DFT results

At the PBEsol level, MnP2V in Pmn21 shows a density of states within about 0.2 eV of the Fermi level of 0.741 states/eV per atom.

According to r2SCAN, the (0001) surface of Mo2Nb2W in R-3m (13.8 Å film) has a density of states within about 0.2 eV of the Fermi level of 0.699 states/eV per atom.

At the r2SCAN level, the (110) surface of AgCoAl in I4mm (8.2 Å film) shows a density of states within about 0.2 eV of the Fermi level of 0.647 states/eV per atom.

At the PBE level, the (010) surface of Ta2NbCN2 in Amm2 (13.8 Å film) shows a density of states within about 0.2 eV of the Fermi level of 0.401 states/eV per atom.

At the LDA level, HfN3Zr2 in P-3m1 shows a density of states within about 0.2 eV of the Fermi level of 0.315 states/eV per atom.

According to RPBE, bcc wolfram has a density of states within about 0.2 eV of the Fermi level of 0.442 states/eV per atom and a mean Fermi velocity of 8.171 10⁵ m/s.

According to WC, the (110) surface of CoGeNiSi in Pmm2 (8.9 Å film) (remark: doubtful: the cells may differ in a second way, such as a distortion that only some of them made, so their differences needn't come from the stated change) has a density of states within about 0.2 eV of the Fermi level of 0.664 states/eV per atom.

At the PBE+D3(BJ) level, FeB-type lanthanum monosilicide in Pnma shows a density of states within about 0.2 eV of the Fermi level of 0.861 states/eV per atom.

At the PBEsol level, FeNi in R-3m shows a density of states within about 0.2 eV of the Fermi level of 0.894 states/eV per atom, a mean Fermi velocity of 3.536 10⁵ m/s, a spin polarisation near the Fermi level of -48.02 % and a largest spin moment on one atom of 2.431 μB. In experiments on Fe0.5Ni0.5 (alloy, Fm-3m), the ordered moment is 2.54 μB (single crystal, for Fe, 300 K, disordered, neutron scattering).

At the PBEsol level, Pt2GeSi in Pmc21 shows a density of states within about 0.2 eV of the Fermi level of 0.232 states/eV per atom.

According to PBEsol, the (010) surface of ordered Co2Si0.5Ge0.5 in P21/m (5.6 Å film) has a density of states within about 0.2 eV of the Fermi level of 1.197 states/eV per atom, a spin polarisation near the Fermi level of -55.59 % and a largest spin moment on one atom of 1.679 μB.

At the PBE level, the (11-20) surface of Pd2BiSb in P-6m2 (10.5 Å film) shows a density of states within about 0.2 eV of the Fermi level of 0.525 states/eV per atom.

According to r2SCAN, Co2GeSi in C2/m has a density of states within about 0.2 eV of the Fermi level of 0.456 states/eV per atom.

At the PBEsol level, the (11-20) surface of Au6Cu in R-3m (5.8 Å film) (remark: doubtful) shows a density of states within about 0.2 eV of the Fermi level of 0.297 states/eV per atom.

At the PBE level, the (10-10) surface of As2Cu4Sr in R-3m (6.1 Å film) shows a density of states within about 0.2 eV of the Fermi level of 0.364 states/eV per atom.

According to LDA, the (100) surface of D022 titanium trialuminide (5.8 Å film) has a density of states within about 0.2 eV of the Fermi level of 0.892 states/eV per atom.